According to r²SCAN, Y₄O₄S₃ (Amm2, no. 38) has a vib. free energy (50 K) of 53 meV atom⁻¹, a vib. free energy (100 K) of 51 meV atom⁻¹, a vib. free energy (200 K) of 40 meV atom⁻¹, a vib. free energy (298 K) of 20 meV atom⁻¹, a vib. free energy (600 K) of -79 meV atom⁻¹ and a vib. free energy (1000 K) of -268 meV atom⁻¹.